Simulation summary

Calculations on a manganese substitutional on boron in BN (F-43m) (spin-polarized, total moment 3 μB at charge state +1 and 4 μB at charge state 0, not the lowest-energy structure but a metastable one at charge state +1) with HISS (remark: such values missed their lab check) yield a vertical emission energy if radiative (electron capture at charge +1) of 4.31 eV, a vertical photoionization energy (electron release from charge 0) of 5.54 eV, a vertical emission energy if radiative (hole capture at charge 0) of 1.11 eV and a vertical photoionization energy (hole release from charge +1) of 2.35 eV.
Calculations on Ir on Ga's site in zinc-blende GaP (F-43m) (net spin 3 μB at charge -1 and 2 μB at charge -2) with HSE (remark: the spin is unsure; such energies were too low in their lab check) yield a vertical emission energy if radiative (electron capture at charge -1) of 0.21 eV, a vertical photoionization energy (electron release from charge -2) of 0.62 eV, a vertical emission energy if radiative (hole capture at charge -2) of 1.63 eV and a vertical photoionization energy (hole release from charge -1) of 2.05 eV.